Simulation summary

## Nb2NiSe4S2 (space group C2/m)
r²SCAN+rVV10 results
mean Bader charge on nickel atoms: 0.41 e
mean Bader charge on niobium atoms: 1.74 e
mean Bader charge on selenium atoms: -0.60 e
mean Bader charge on sulfur atoms: -0.75 e

## In2SnBr6 (space group R3, no. 146)
r²SCAN+rVV10 results
mean Bader charge on indium atoms: 1.14 e
mean Bader charge on tin atoms: 1.20 e
mean Bader charge on bromine atoms: -0.58 e

## Rb2PaUO6 (space group P4/mmm, no. 123)
r²SCAN results
mean Bader charge on rubidium atoms: 0.84 e
mean Bader charge on protactinium atoms: 2.96 e
mean Bader charge on uranium atoms: 2.80 e
mean Bader charge on oxygen atoms: -1.24 e

## Pb2ZnTeO6 (space group C2/m, no. 12)
r²SCAN results
mean Bader charge on lead atoms: 1.45 e
mean Bader charge on zinc atoms: 1.45 e
mean Bader charge on tellurium atoms: 3.40 e
mean Bader charge on oxygen atoms: -1.29 e

## LiEu2H4 (space group I4/mmm, no. 139)
r²SCAN results
mean Bader charge on lithium atoms: 0.86 e
mean Bader charge on europium atoms: 1.13 e
mean Bader charge on hydrogen atoms: -0.78 e

## Mg2FePd9 (space group P4/mmm)
r²SCAN results
mean Bader charge on magnesium atoms: 1.62 e
mean Bader charge on iron atoms: 0.86 e
mean Bader charge on palladium atoms: -0.46 e

## Sc6MgAl5 (space group Cmmm)
r²SCAN results
mean Bader charge on scandium atoms: 1.26 e
mean Bader charge on magnesium atoms: 1.29 e
mean Bader charge on aluminum atoms: -1.77 e

## Lu2Ni3B6 (space group Cmmm, no. 65)
r²SCAN results
mean Bader charge on lutetium atoms: 1.79 e
mean Bader charge on nickel atoms: -0.15 e
mean Bader charge on boron atoms: -0.52 e

## Rb2AuIBr6 (space group P2_1/c, no. 14)
r²SCAN+rVV10 results
mean Bader charge on rubidium atoms: 0.86 e
mean Bader charge on gold atoms: 0.51 e
mean Bader charge on iodine atoms: 0.17 e
mean Bader charge on bromine atoms: -0.40 e

## Y8GaTe4S3 (space group R-3m, no. 166)
r²SCAN+rVV10 results
mean Bader charge on yttrium atoms: 1.67 e
mean Bader charge on gallium atoms: -2.28 e
mean Bader charge on tellurium atoms: -1.44 e
mean Bader charge on sulfur atoms: -1.77 e

## ordered Cs0.5Rb0.5FeCl4 (space group C2/m, no. 12)
r²SCAN+U+rVV10 results
mean Bader charge on cesium atoms: 0.90 e
mean Bader charge on rubidium atoms: 0.89 e
mean Bader charge on iron atoms: 1.62 e
mean Bader charge on chlorine atoms: -0.63 e

## Y8Sn5Sb (space group I-4, no. 82)
r²SCAN results
mean Bader charge on yttrium atoms: 1.55 e
mean Bader charge on tin atoms: -2.10 e
mean Bader charge on antimony atoms: -1.93 e

## NiCu5Au6 (space group Immm, no. 71)
r²SCAN results
mean Bader charge on nickel atoms: 0.29 e
mean Bader charge on copper atoms: 0.36 e
mean Bader charge on gold atoms: -0.35 e

## NbMoS4 (space group Cmm2)
r²SCAN+rVV10 results
mean Bader charge on niobium atoms: 1.74 e
mean Bader charge on molybdenum atoms: 1.31 e
mean Bader charge on sulfur atoms: -0.76 e

## lishizhenite (ZnFe2(SO4)4·14H2O)
r²SCAN+U+rVV10 results
mean Bader charge on zinc atoms: 1.47 e
mean Bader charge on iron atoms: 2.06 e
mean Bader charge on hydrogen atoms: 0.65 e
mean Bader charge on sulfur atoms: 4.09 e
mean Bader charge on oxygen atoms: -1.34 e

## La9In3C2 (space group P-3m1, no. 164)
r²SCAN results
mean Bader charge on lanthanum atoms: 1.09 e
mean Bader charge on indium atoms: -1.92 e
mean Bader charge on carbon atoms: -1.97 e

## CrNi2 (space group Cmcm)
r²SCAN results
mean Bader charge on chromium atoms: 0.72 e
mean Bader charge on nickel atoms: -0.36 e

## SrMg9Al2 (space group I41/amd)
r²SCAN results
mean Bader charge on strontium atoms: 1.30 e
mean Bader charge on aluminum atoms: -4.04 e

## PdPt14Ge (space group Cmmm, no. 65)
r²SCAN results
mean Bader charge on palladium atoms: 0.10 e
mean Bader charge on platinum atoms: -0.06 e
mean Bader charge on germanium atoms: 0.75 e

## AgSn2GeSe4 (space group P2/m, no. 10)
r²SCAN results
mean Bader charge on silver atoms: 0.39 e
mean Bader charge on tin atoms: 0.99 e
mean Bader charge on germanium atoms: 0.72 e
mean Bader charge on selenium atoms: -0.77 e

## AgRhSe2 (space group C2/m, no. 12)
r²SCAN results
mean Bader charge on silver atoms: 0.33 e
mean Bader charge on rhodium atoms: 0.36 e
mean Bader charge on selenium atoms: -0.35 e

## potassium yttrium diphosphate (space group P2_1/c, no. 14)
r²SCAN results
mean Bader charge on potassium atoms: 0.91 e
mean Bader charge on yttrium atoms: 2.37 e
mean Bader charge on phosphorus atoms: 3.88 e
mean Bader charge on oxygen atoms: -1.58 e

## K3ZrS3 (space group C2/m, no. 12)
r²SCAN+rVV10 results
mean Bader charge on potassium atoms: 0.81 e
mean Bader charge on zirconium atoms: 1.72 e
mean Bader charge on sulfur atoms: -1.38 e

## Bi4Mg(P2O7)4 (space group P1, no. 1)
r²SCAN results
mean Bader charge on bismuth atoms: 2.26 e
mean Bader charge on magnesium atoms: 1.78 e
mean Bader charge on phosphorus atoms: 3.88 e
mean Bader charge on oxygen atoms: -1.49 e

## ordered PbBr1.5Cl0.5 (space group P3m1, no. 156)
r²SCAN+rVV10 results
mean Bader charge on lead atoms: 1.23 e
mean Bader charge on bromine atoms: -0.59 e
mean Bader charge on chlorine atoms: -0.67 e

## Cs2HgCdBr6 (space group P21/c)
r²SCAN+rVV10 results
mean Bader charge on cesium atoms: 0.87 e
mean Bader charge on mercury atoms: 0.79 e
mean Bader charge on cadmium atoms: 1.08 e
mean Bader charge on bromine atoms: -0.60 e

## Rb2Ag2GeSe4 (space group Fddd, no. 70)
r²SCAN+rVV10 results
mean Bader charge on rubidium atoms: 0.81 e
mean Bader charge on silver atoms: 0.24 e
mean Bader charge on germanium atoms: 0.98 e
mean Bader charge on selenium atoms: -0.77 e

## (NH4)4(H6TeO6)2(P4O12)·2H2O (space group P-1, no. 2)
r²SCAN+rVV10 results
mean Bader charge on nitrogen atoms: -1.21 e
mean Bader charge on hydrogen atoms: 0.58 e
mean Bader charge on phosphorus atoms: 3.86 e
mean Bader charge on tellurium atoms: 3.50 e
mean Bader charge on oxygen atoms: -1.39 e

## ordered Sr0.75Ca0.25 (space group Pmmm, no. 47)
r²SCAN results
mean Bader charge on strontium atoms: 0.37 e
mean Bader charge on calcium atoms: -1.12 e

## TaNiSe3 (space group Ama2, no. 40)
r²SCAN+rVV10 results
mean Bader charge on nickel atoms: 0.23 e
mean Bader charge on tantalum atoms: 1.77 e
mean Bader charge on selenium atoms: -0.66 e

## C16H10ClNO2 (space group P-1)
r²SCAN+rVV10 results
mean Bader charge on carbon atoms: 0.17 e
mean Bader charge on hydrogen atoms: 0.12 e
mean Bader charge on oxygen atoms: -1.20 e
mean Bader charge on nitrogen atoms: -1.36 e
mean Bader charge on chlorine atoms: -0.24 e

## Zr2Ti4Zn3C3 (space group C2/c, no. 15)
r²SCAN results
mean Bader charge on zirconium atoms: 1.62 e
mean Bader charge on titanium atoms: 1.46 e
mean Bader charge on zinc atoms: -0.94 e
mean Bader charge on carbon atoms: -2.09 e